First-principles data

- triclinic RbCuNb₃Cl₉ [P1̄]: HSE06 hybrid DFT theoretical minimum vertical gap between the valence and conduction bands 1.61 eV, theoretical band gap including spin-orbit coupling 1.52 eV
- tetragonal Y₄Ru₃Ga [P4/mmm]: r2SCAN meta-GGA width of the photon-energy range with hyperbolic dispersion 0.00 eV, average interband ε₂ between 800 and 2500 nm 28
- Na3I2Br [I4/mmm]: r²SCAN+rVV10 ΔH_f -1.57 eV per atom
- orthorhombic Au₂In₂Bi [Cmc2₁]: r2SCAN meta-GGA perceptual lightness L* 90, a* value 0.00, b* (CIELAB color) 1, chroma C* 1
- triclinic Hg₂ReO₅ [P1̄]: r²SCAN+rVV10 bulk modulus B_0 34 GPa
- monoclinic SrCl₂·2H₂O [C2/c]: r²SCAN+rVV10 elastic constant C11 35.8 GPa, elastic constant C12 22.8 GPa, elastic constant C13 29.7 GPa, elastic constant C22 60.1 GPa, elastic constant C23 31.0 GPa, elastic constant C33 70.2 GPa
- monoclinic RbNpSnTe₃ [P2₁/m]: r²SCAN+rVV10 V_zz(Rb) -1.91 ×10²¹ V/m², asymmetry parameter η of the Rb EFG tensor 0.70, magnitude of C_Q(Rb) 6.18 MHz, highest ν_NQR(Rb) 3.33 MHz, V_zz(Sn) -8.89 ×10²¹ V/m², asymmetry parameter η of the Sn EFG tensor 0.42
- hexagonal Ca₃Cu₈Sn₄ [P6₃mc]: r2SCAN meta-GGA plasma frequency ω_p 2.46 eV, v_F,rms 3.41 ×10⁵ m/s, product of resistivity and mean free path 30.2 ×10⁻¹⁶ Ω m², plasma frequency along the direction where it is lowest 2.30 eV, largest principal value of ω_p 2.54 eV, product of bulk resistivity and mean free path (ρ_0λ) along the optimal axis 29.2 ×10⁻¹⁶ Ω m²
- cubic UCo₄Sn [F4̄3m]: r2SCAN meta-GGA ħω_p (intraband, unscreened) 1.21 eV, lowest bulk plasmon energy 16.01 eV, plasmonic quality factor −ε_1/ε_2 at 633 nm 0.03, solar energy absorption of an opaque layer 41 %, visible transmittance T_vis at a film thickness of 10 nm 17 %, average interband ε₂ between 800 and 2500 nm 42
- monoclinic NiSnF₆ [C2/m]: r²SCAN+U hole effective mass m_h* at 7° from the (100) normal 13 m_e, m_h* (∥ b) 20 m_e, hole mass 7° off the c-axis 22 m_e
- monoclinic PbAlBrCl₄ [C2/m]: r²SCAN+rVV10 average partial charge on lead by Bader partitioning 1.28 e, average partial charge on aluminum by Bader partitioning 2.46 e, average partial charge on bromine by Bader partitioning -0.54 e, average partial charge on chlorine by Bader partitioning -0.80 e
- hexagonal Sc₆CoAl₂ [P6̄2m]: r2SCAN meta-GGA interband imaginary permittivity ε″ at 3 eV 12, interband imaginary permittivity ε″ at 5 eV 6.1
- Mg2Ag9Al4 [P-3m1]: r2SCAN meta-GGA perceptual lightness L* 83, a* value -1, b* (CIELAB color) -2, chroma C* 3
- monoclinic Cs₂YGaBr₆ [P2₁/c]: r²SCAN+rVV10 shifted to the HSE06 gap energy at which direct absorption first reaches 1 per micrometre 4.03 eV, theoretical energy difference ΔE (absorption onset minus band gap) 0.06 eV, energy at which direct absorption first reaches 10 per micrometre 4.25 eV, linear absorption coefficient (direct transitions, 589 nm) 0.00 per μm, ideal PCE at 0.5 μm absorber thickness (direct transitions only) 0.0 %
- CsLiUSe3 [Cmcm]: r²SCAN+rVV10 electron effective mass 7.50 m_e
- Ca4MgAl3 [Pbcm]: r2SCAN meta-GGA average partial charge on calcium by Bader partitioning 1.27 e, average partial charge on magnesium by Bader partitioning 0.73 e, average partial charge on aluminum by Bader partitioning -1.93 e
- tetragonal LaNi₂Cu₄ [I4/mmm]: r2SCAN meta-GGA average Bader volume of La 18.7 Å3, average Bader volume of Ni 13.3 Å3, average Bader volume of Cu 13.3 Å3
- tetragonal CrCu₅Ga₂ [P4/mmm]: r2SCAN meta-GGA plasma frequency ω_p 4.09 eV, v_F,rms 5.43 ×10⁵ m/s, product of resistivity and mean free path 16.8 ×10⁻¹⁶ Ω m², plasma frequency along the direction where it is lowest 4.05 eV, largest principal value of ω_p 4.11 eV, product of bulk resistivity and mean free path (ρ_0λ) along the optimal axis 16.6 ×10⁻¹⁶ Ω m²
- RaZr(AsO4)2 [C2/m]: r2SCAN meta-GGA electron effective mass for density of states calculations 2.1 m_e, 300 K effective density of conduction-band states N_C 7.5e+19 cm⁻³, energy distance from the lowest conduction band to the next 0.76 eV, hole mass 3.7 m_e, m*_DOS,h 7.0 m_e, N_v at 300 K 4.6e+20 cm⁻³
- SrZnNiF6 [P-31c]: r²SCAN+U shifted to the HSE06 gap energy at which direct absorption first reaches 1 per micrometre 6.54 eV, theoretical energy difference ΔE (absorption onset minus band gap) 0.19 eV, energy at which direct absorption first reaches 10 per micrometre 8.24 eV, linear absorption coefficient (direct transitions, 589 nm) 0.00 per μm, ideal PCE at 0.5 μm absorber thickness (direct transitions only) 0.0 %
- orthorhombic LaMg₂Al₁₀ [Fmmm]: r2SCAN meta-GGA plasma frequency ω_p 5.97 eV, v_F,rms 7.57 ×10⁵ m/s, product of resistivity and mean free path 11.2 ×10⁻¹⁶ Ω m², plasma frequency along the direction where it is lowest 5.46 eV, largest principal value of ω_p 6.32 eV, product of bulk resistivity and mean free path (ρ_0λ) along the optimal axis 10.2 ×10⁻¹⁶ Ω m²
- Ba3Se [R-3m]: r²SCAN+rVV10 magnetization M 0.00 Bohr magnetons per atom
- ZnSnP2O7 [P-1]: r2SCAN meta-GGA theoretical minimum vertical gap between the valence and conduction bands 3.53 eV, theoretical band gap including spin-orbit coupling 3.45 eV
- monoclinic Rb₂CeSc₂S₆ [C2/m]: r²SCAN+rVV10 electron occupation of the 4p subshell per rubidium atom 6.0, occupied Rb 4p band center relative to the valence band maximum -10.05 eV, electron occupation of the 5d subshell per cerium atom 2.2, electron occupation of the 4f subshell per cerium atom 1.0, occupied Ce 4f band center relative to the valence band maximum -0.61 eV, electron occupation of the 3d subshell per scandium atom 1.6